Simulation summary

r²SCAN+rVV10 run on hexafluorobutadiene adsorbed on Si(100)-(2×1), with one F on each dimer atom, coverage 0.85 per nm², intact (remark: at best metastable, as a reacted form is lower in r2SCAN+rVV10) finished: Q_Bader(adsorbate), net = -0.01 e, adsorption-induced vacuum level shift = -0.14 eV
LAK on r²SCAN geometries run on amorphous gallium zinc oxide with an atomic Ga:Zn ratio of 1:2, Zn atom (bonded to 4 O; 3.98 Å from the defect) at an O vacancy holding two H (charge +2; as one H on metal and a hydroxyl; the missing O was bonded to 1 Ga and 3 Zn; nearest metals Ga at 1.7 Å, Zn at 2.3 Å, Zn at 2.8 Å, Zn at 3.0 Å and Zn at 3.4 Å) (remark: such values missed their lab check; a learned potential made the glass) finished: nuclear quadrupole coupling constant C_Q of ⁶⁷Zn = -27.2 MHz
r²SCAN+rVV10 run on one Re atom on free-standing monolayer 1T-ZrS2 with two S vacancies, one in each face and as close as they can be (remark: not checked against measurements; the empty opening is metastable) finished: E_b for penetration through the sheet, from the landing site = 1.24 eV
r²SCAN on HSE06 geometries run on gallium monoarsenide (GaAs), missing As atom neighboring a Sn-on-Ga substitution, charge +1, spin 1/2, about Cs symmetry, nucleus: As with 4 Ga at 2.44 to 2.50 Å, 2.5 Å from the atom with the most spin (remark: this charge is never the stable one) finished: ⁷⁵As nuclear quadrupole coupling constant = 19.2 MHz, ∫(ρ↑ − ρ↓) dV over the atom's Voronoi cell = 0.050 electrons